## InGaZnO4 in the amorphous phase, O atom (bonded to 1 In and 2 Ga; 2.81 Å from the defect) at an O vacancy holding one H (charge -1; as H on metal; the missing O was bonded to 1 In, 1 Ga and 1 Zn; nearest metals In at 1.5 Å, Ga at 1.6 Å, Ga at 2.6 Å, Ga at 3.5 Å and Ga at 3.6 Å)
DFT-r2SCAN results
remark: such values missed their lab check; a learned potential made the glass; the structure isn't a minimum in HSE06; metals trap two of the electrons, and in HSE06 such forms are almost never as stable as charge +1
NQCC C_Q for ¹⁷O: 3.35 MHz
asymmetry parameter of the nuclear quadrupole interaction: 0.88